Simulation summary

| Compound | Symmetry | Method | Remark | ΔE_mix vs. F222 Ga₂AlSb₃ and F222 Ga₂AlAs₃ [meV per atom] |
|---|---|---|---|---|
| AlGa₂SbAs₂ | C222, No. 21 | DFT (r2SCAN) | doubtful: the cell and its end members may not have kept one structure | 28.29 |